First-principles data

Ru(0001) slab with an ordered (2×2) overlayer of O adatoms in threefold hcp positions (¼ monolayer), surface Ru atom (bonded to O and 9 Ru, and to O of the adsorbate; 1.1 Å below the adsorbate-free surface's top heavy atom) beside adsorbed atomic O, surface coverage 0.99 nm⁻² by r²SCAN on r²SCAN+rVV10 geometries (remark: a bond of the surface opens) => ground-state q_Bader(Ru) 0.43 e, QTAIM charge of Ru in the presence of the core hole, including the hole's charge 0.11 e